Calculated properties

We ran HSE06@PBE on fluorite-type SrF$_2$ (311) (10.6-Å-thick slab) and found that its electron affinity χ is 1.33 eV.
We ran GGA-PBE on rutile-type MgF$_2$ (001) (4.6-Å-thick slab) and found that its calculated bandgap is 5.57 eV. As measured, bulk MgF2 (P42/mnm) has an optical gap of 11.8 eV (single crystal, approximate one-photon absorption edge).
We ran GGA-PBE on the (010) surface of PtAuSn8 (C222) (11.8 Å film) and found that its workfunction is 4.02 eV.
We ran GGA-PBEsol on a (110)-cut slab of intermetallic RuZr (about 11 Å thick, with molybdenum in place of the outermost ruthenium) and found that its D(E) averaged from about 0.2 eV below to about 0.2 eV above E$_F$ is 0.911 states/eV per atom.
We ran HSE06@PBE on the (010) facet of monoclinic indium gallium aluminum nitride (InGaAlN$_3$) (Cm, monoclinic) (4.9-Å-thick slab) and found that its valence band maximum below the vacuum level is 6.06 eV.
When tetragonal calcium sulfide (CaS) (I4/mmm, tetragonal) (-1.5% biaxial strain in the (001) plane) is calculated with HSE06@PBE, the calculated maximum bandgap in the neighbourhood of the Fermi energy is 3.525 eV and the calculated electronic gap between occupied and empty levels is 3.525 eV. In experiments on unstrained CaS (Fm-3m), the band gap is 4.41 eV.
We ran GGA-PBEsol on tetragonal ordered Ta$_{0.5}$Nb$_{0.5}$C (110) (P4/mmm, tetragonal) (6.7-Å-thick slab) and found that its mean nearest-neighbour distance is 2.154 Å, its film thickness (nucleus to nucleus) is 4.648 Å and its closest atom–atom distance is 2.074 Å.
We ran HSE on a 2D sheet of BiSbSeS$_2$ (remark: doubtful) and found that its valence band maximum below the vacuum level is 6.38 eV.
We ran r²SCAN on Ge substituting for Si in TaSi2 (P3212) (1 in 18) and found that its substitutional energy is 0.49 eV.
We ran PET-OMat-S (machine-learned potential) on tetragonal cobalt nickel silicide (CoNiSi$_4$) (P4/mmm, tetragonal) and found that its mean atomic volume is 12.9 Å3/atom.
When monoclinic Ga$_2$Al$_4$As$_2$PSb$_3$ (Pm, monoclinic) is calculated with PW91, the effective mass of electrons is 0.09 m₀.
We ran HSEsol on a 2D sheet of monoclinic Bi$_3$SbTe$_6$ (Cm, monoclinic) (layer count 1) and found that its electron affinity χ is 4.38 eV.
When a sheet of Ge2TeSSe2 is calculated with GGA-PBEsol, the workfunction is 5.33 eV.
When monoclinic scandium aluminum indium nitride (Sc$_4$AlInN$_6$) (C2/m, monoclinic) is calculated with DFT-LDA, the hole conductivity effective mass (directional harmonic mean) is 0.487 m₀.
We ran PBE+D3(BJ) on CdPTe3 (C2/m) and found that its mean atomic volume is 29.9 Å3/atom.
We ran HSE06@PBE on neutral interstitial P ($\mathrm{P_{i}}$) in cristobalite-type BPO$_4$ (I-4, tetragonal) (supercell of 30 atoms) and found that its calculated maximum bandgap in the neighbourhood of the Fermi energy is 2.585 eV, its calculated electronic gap between occupied and empty levels is 2.585 eV, its total spin magnetic moment of the cell is 1 μB and its largest atomic spin magnetic moment is 0.313 μB.